{"compound": "tetragonal TbCr2Si2", "space_group": "I4/mmm", "method": "r²SCAN", "⟨ε_2^inter⟩ (800–2500 nm)": 19}
{"compound": "monoclinic Pt2Cu5", "space_group": "C2/c", "method": "r²SCAN", "⟨ε_2^inter⟩ (800–2500 nm)": 40}